DFT results

Crystal, Space group, System, Functional, Remark, Surface energy [J/m2]
intermetallic NaAu4In2(001), I4/mmm, -, r2SCAN, -, 0.6
Ti4NiC2, Cmcm, "(011) surface, no spin", r2SCAN, -, 2.5
manganese cobalt germanide (Mn3Co4Ge), R-3m, (10-11) slab, r2SCAN, -, 2.4
sodium zinc platinum oxide (Na2ZnPtO4), P2/c, (121) slab, r2SCAN, -, 1.1
benitoite-type BaTiSi3O9(10-10), -, -, r2SCAN, may be polar, 1.4
Zr6C2N, C2/m, (131) surface, r2SCAN, -, 1.7
Ag2HgSiTeSe3(110), Cm, -, r2SCAN+rVV10, -, 0.4
ordered CuGaSe1.5S0.5(001), C2, -, r2SCAN+rVV10, -, 0.7
Ta5W, C2/m, (101) surface, r2SCAN+rVV10, -, 3.0
ordered Mg0.75Zn0.25Te(221), P-43m, -, r2SCAN, -, 0.5
intermetallic Sr2ZnAl7(110), P-4m2, -, r2SCAN, -, 1.0
intermetallic Sc5Pb3(11-22), P63/mcm, -, r2SCAN, -, 1.1
intermetallic PrThCo4(111), Pmmm, -, r2SCAN, -, 1.4
SrCu2GeSe4(031), Ama2, -, r2SCAN, may be polar, 0.5
barium zinc antimonide (Ba2ZnSb2), Ibam, (120) slab, r2SCAN+rVV10, -, 0.6
intermetallic La4CoNi(011), P21/m, spin polarisation off, r2SCAN, -, 0.7
CuInGeSe4(121), I-4, -, r2SCAN, perhaps lowered by a distortion, 0.5
terbium platinum aluminum silicide (Tb2PtAl6Si4), R-3m, (10-17) slab, r2SCAN, -, 1.0
AgZnInTe3, C222, (001) surface, r2SCAN, -, 0.3
Ba2GeTe2Se2(10-1), P21/m, -, r2SCAN+rVV10, -, 0.3
Y2Ti2O7, P21/c, (010) surface, r2SCAN, -, 1.1
C14 MoBe2, P63/mmc, (10-10) surface, r2SCAN+rVV10, -, 3.5
intermetallic YCu4Zn8(111), I4/mmm, -, r2SCAN, -, 1.4
vanadium carbide (V3C), P6322, (11-21) slab, r2SCAN, -, 2.8